DFT results

Compound; Case; Method; Remark; Result
non-crystalline InGaZnO4; "O atom (bonded to 3 In and 1 Zn; 2.75 Å from the defect) at an O vacancy (charge 0; the missing O was bonded to 2 In and 2 Zn; nearest metals In at 1.7 Å, Zn at 1.8 Å, In at 2.4 Å, Ga at 3.0 Å and Zn at 3.5 Å)"; DFT (r2SCAN); "such values missed their lab check; a learned potential made the glass; includes a lasting rearrangement of the glass"; "¹⁷O QCC (C_Q) 3.92 MHz; electric-field-gradient (EFG) asymmetry η 0.87"
gallium zinc oxide (amorphous, 1 Ga per 2 Zn); Ga atom (bonded to 4 O at 1.78 to 1.88 Å), pristine, quenched model 2; r2SCAN with semicore states; "such values missed their lab check; a learned potential made the glass"; ⁷¹Ga QCC (C_Q) 28.8 MHz
GaN(0001), with three F for every four top Ga atoms; band of the Ga-F stretch of F bonded to Ga (3 modes per cell), 1.0 nm² cell; DFT (PBEsol); "not checked against measurements; the slab has an unscreened polarization field"; integrated IR absorption intensity per cell, polarised along the surface normal 75 km/mol
the reaction Ni(dmap)* → Ni(CH3N(CH3)CH2C(CH3)O)* + H* on Ni/Si-terminated NiSi(010) (axes b < a < c); dmap: 1-dimethylamino-2-propoxide; rev-vdW-DF2; this method puts whole depositions too far uphill; energy change of the surface reaction, each species adsorbed on its own 0.17 eV
bare W(110); "reaction Mo(MeCp)(CO)2(NO) → O* + C8H7MoNO2* (Mo(MeCp)(CO)2(NO) = dicarbonyl(methylcyclopentadienyl)(nitrosyl)molybdenum) at a full inhibitor layer of aniline (bound by aniline → C6H6N* + ½ H2; 2.0 per nm²), less one molecule per cell,, 1.48 nm² cell, gas at 10 Pa"; transition-state theory on optB88-vdW//r2SCAN+rVV10; "not checked against measurements; with estimated vibrations"; "Arrhenius activation energy at 250 °C, relative to the adsorbed state 0.48 eV; log10(k/s⁻¹) from the adsorbed state at 250 °C 8.5; base-10 logarithm of the reverse rate coefficient in s⁻¹ at 250 °C -19.3; log10 of the probability of reaction per gas-surface collision at 250 °C 0.0"
hydroxylated alpha-Al2O3 (0001) carrying 15.3 × 10¹⁴ bridging OH/cm²; "band of the bend of OH bonded to two Al and Hf (the lower in wavenumber of 2 such; 2 modes per cell) at the reacting site before the step O-H* + O-HfCl3* → (O)2HfCl2* + HCl (earlier: HfCl4 binds at O-H and loses Cl as HCl), supercell cross-section 1.4 nm²"; DFT (PBEsol); not checked against measurements; integrated IR absorption intensity per cell, polarised along the surface normal 8.7 km/mol
SiH2Cl* dissociation to SiHCl* and H* on Mo/Si-terminated t-MoSi2(110); -; harmonic transition-state theory on r2SCAN+rVV10//rev-vdW-DF2; the same calculation in rev-vdW-DF2 missed its lab check on barriers; "log₁₀ of the forward rate constant k_f (s⁻¹) at 200 °C 10.9; log₁₀ of the forward rate constant k_f (s⁻¹) at 300 °C 11.3; log₁₀ of the forward rate constant k_f (s⁻¹) at 400 °C 11.6; log10 of the reverse rate constant in s⁻¹ at 300 °C, per site at unit coverages 8.9"
interstitial H in amorphous In-Ga-Zn oxide (In:Ga:Zn = 1:2:1); -; HISS; "a learned potential made the glass; not checked against measurements"; σ[ε(+1/-1)] over sites (q = -1: hydride only) 0.27 eV
reaction Mo((CH3)3CN)2Cl2* → Mo((CH3)3CN)2Cl* + Cl* on Mo(110); -; RPBE//rev-vdW-DF2; this method puts whole depositions too far uphill; energy change of the surface reaction, each species adsorbed on its own -0.11 eV
bare Cu(111) slab; "reaction Hf(NEtMe)4 → C12H31HfN4* + H* (by C-H scission; Hf(NEtMe)4 = tetrakis(ethylmethylamido)hafnium) at a full inhibitor layer of ethanol (bound by EtOH → C2H5O* + ½ H2; 4.7 per nm²), simulation cell cross-section 1.48 nm²"; optB88-vdW//r2SCAN+rVV10; "not checked against measurements; an unconfirmed saddle; the inhibitors move aside, over an unknown barrier"; "E_TS relative to the separated reactants 0.85 eV; activation energy from the adsorbed state 1.81 eV; TS energy on the inhibited surface relative to that on the uninhibited surface, each at its best site 1.77 eV"
La-substituted wurtzite GaN (16.7% cation-site substitution); (0001) film, -2% epitaxial strain, one Ga40La8N48 SQS supercell, single-domain state; r2SCAN+rVV10; -; "clamped-ion e33 -1.06 C/m²; ionic contribution to the piezoelectric coefficient e33 1.70 C/m²; elastic constant C33 without internal-strain relaxation 393 GPa"
an adatom of H on free-standing monolayer 2H-MoS2; -; hybrid DFT (HSE06); such sites, shapes and spins missed their lab check; "N_↑ − N_↓ (q = +1) 0.0 μ_B; shortest H–S bond length, charge state +1 1.35 angstrom; perpendicular height of the H atom above the sheet's outermost atomic plane for q = +1 1.26 angstrom; Bader (QTAIM) charge of the H atom, q = +1 0.11 e; N_↑ − N_↓ (q = 0) 1 μ_B; shortest H–S bond length, charge state 0 1.38 angstrom"